WC gives Ti5CuNi2 [I4/mmm] (remark: doubtful: it includes the strain energy of another functional's geometry) an enthalpy of mixing ΔH_mix from the Im-3m end members Ti5Ni3 and Ti5Cu3 of 6.145 meV atom⁻¹.